Calculated properties

rev-vdW-DF2 predicts that aniline adsorbed on bare RuAl(110) (coverage 1.00 × 10¹⁴ cm⁻², molecular state) (remark: the same calculation in r2SCAN+rVV10 missed its lab check) has an adsorption energy, defined as E(adsorbate/surface) − E(surface) − E(free adsorbate) of -2.15 eV.

optB88-vdW//rev-vdW-DF2 predicts that RuOF on O-precovered Ru(0001) (7.9 O/nm²) (slab cell with a surface area of 1.02 nm²) (remark: the same calculation in rev-vdW-DF2 missed its lab check on clean surfaces) has an energy of adsorption (negative = exothermic) of -3.69 eV and a change in adsorbate binding energy from the clean surface (positive = weakened, negative = strengthened) of 1.22 eV.

RPBE//rev-vdW-DF2 predicts that C2H4/Rh(111) (remark: the same calculation in rev-vdW-DF2 missed its lab check) has an energy of adsorption (negative = exothermic) of -0.51 eV and a ΔE_form (ref. CH4(g) and H2(g)) of 1.91 eV.

ωB97M-V//r2SCAN+rVV10 gives MeOH adsorbed on dried amorphous SiO2, with strained, exposed Si and 1.4 free OH per nm² (coverage 0.69 × 10¹⁴ cm⁻², molecular state) (remark: the same calculation in r2SCAN+rVV10 missed its lab check; one small patch, and a learned potential made the glass; the surface is metastable, as it has a lower form) an adsorption energy, defined as E(adsorbate/surface) − E(surface) − E(free adsorbate) of -1.30 eV.

rev-vdW-DF2 gives benzene adsorbed on TiN(111), with a full layer of O in the places of the next N (coverage 1.08 × 10¹⁴ cm⁻², molecular state) (remark: not checked against measurements; an idealized termination) an adsorption energy, defined as E(adsorbate/surface) − E(surface) − E(free adsorbate) of -0.44 eV.

HSE06-D3//r2SCAN+rVV10 predicts that hydroxylated monoclinic HfO2(-111) (2.3 terminal OH and 2.3 bridging OH per nm²) with adsorbed N2O (coverage 0.76 × 10¹⁴ cm⁻², molecular state) (remark: not checked against measurements) has an adsorption energy, defined as E(adsorbate/surface) − E(surface) − E(free adsorbate) of -0.56 eV.

rev-vdW-DF2 gives SiClF3 on Ni-terminated delta-Ni2Si(100) (axes b < a < c) (remark: this method missed its lab check) an energy of adsorption (negative = exothermic) of -0.49 eV and a ΔE_form (ref. HF(g), SiH4(g), HCl(g), H2(g)) of -5.13 eV.

ωB97M-V//r2SCAN+rVV10 predicts that H2O on fluorinated wurtzite ZnO(0001) (5.6 bridging F/nm²) (coverage 0.92 × 10¹⁴ cm⁻², molecular state) (remark: not checked against measurements; the slab has an unscreened polarization field; a bond of the surface opens) has an adsorption energy, defined as E(adsorbate/surface) − E(surface) − E(free adsorbate) of -1.06 eV.

rev-vdW-DF2//r2SCAN+rVV10 gives ZrCp(NMe2)3 adsorbed on hydroxylated bixbyite Y2O3(111), with 3.1 bridging OH per nm² (coverage 0.52 × 10¹⁴ cm⁻², molecular state) (remark: not checked against measurements) an adsorption energy, defined as E(adsorbate/surface) − E(surface) − E(free adsorbate) of -1.41 eV.

HSE06-D3//r2SCAN+rVV10 predicts that Fe(acac)3 adsorbed on hydroxylated α-Al2O3(0001), with 15.3 bridging OH per nm² (coverage 0.73 per nm², intact) (remark: not checked against measurements) has an adsorption energy, defined as E(adsorbate/surface) − E(surface) − E(free adsorbate) of -1.42 eV.

rev-vdW-DF2//r2SCAN+rVV10 predicts that RuO4 adsorbed on the fluorinated m-ZrO2(-111) surface with a surface F density of 18.0 nm⁻² (coverage 0.75 × 10¹⁴ cm⁻², molecular state) (remark: not checked against measurements; the surface is metastable, as it has a lower form) has an adsorption energy, defined as E(adsorbate/surface) − E(surface) − E(free adsorbate) of -0.42 eV.

RPA@PBEsol//r2SCAN+rVV10 predicts that SiH4 on mono-F-terminated Si(100)-(2×1), both dimer atoms carrying one F each (coverage 0.85 × 10¹⁴ cm⁻², molecular state) (remark: not checked against measurements) has an adsorption energy, defined as E(adsorbate/surface) − E(surface) − E(free adsorbate) of -0.16 eV.